Within DFT (PBE), BiGeSbTe₄ (space group P2, No. 3) is found to have a calculated band-gap energy of 0.00 eV. Experiment gives BiGeSbTe4 (trigonal, R-3m) a band gap of 0.2 eV.
A sheet of SnPtS4 (-1% biaxial strain in its plane) was studied in HSE06@PBE, where its calculated band-gap energy equals 2.06 eV.
AlGaIn₂O₆ (space group R3, No. 146) (-3% biaxial strain in the (0001) plane, other dimensions held) was studied in PBE0@PBE, where its calculated band-gap energy equals 4.66 eV.
InGa2As3 (space group C2221) was studied in HSE06@PBE, where its calculated band-gap energy equals 0.80 eV.